DFT results

compound, symmetry, method, result
Sr₂Mg₆Ag₃ intermetallic, P6̄2m, r2SCAN meta-GGA, free-carrier plasma energy without interband screening 5.14 eV; minimum unscreened ħω_p over polarizations 4.78 eV; lowest-energy plasmon 8.73 eV; plasmonic quality factor −ε1/ε2 at 633 nm 2.3; αs (opaque sample) 18 %; T_lum (film thickness 10 nm) 43 %
strontium platinum gallium germanide (SrPt₂GaGe), P4/nmm, r2SCAN meta-GGA, free-carrier plasma energy without interband screening 4.63 eV; minimum unscreened ħω_p over polarizations 2.78 eV; lowest-energy plasmon 12.80 eV; plasmonic quality factor −ε1/ε2 at 633 nm 0.77; αs (opaque sample) 33 %; T_lum (film thickness 10 nm) 35 %
BaRh3Si6, Cmcm, r2SCAN meta-GGA, free-carrier plasma energy without interband screening 2.61 eV; minimum unscreened ħω_p over polarizations 1.35 eV; lowest-energy plasmon 19.54 eV; αs (opaque sample) 52 %; T_lum (film thickness 10 nm) 25 %; spectral width of the hyperbolic regime 0.05 eV
Nb₂MoRu intermetallic, P4/mmm, r2SCAN meta-GGA, free-carrier plasma energy without interband screening 4.41 eV; minimum unscreened ħω_p over polarizations 4.24 eV; lowest-energy plasmon 10.67 eV; plasmonic quality factor −ε1/ε2 at 633 nm 0.22; αs (opaque sample) 35 %; T_lum (film thickness 10 nm) 12 %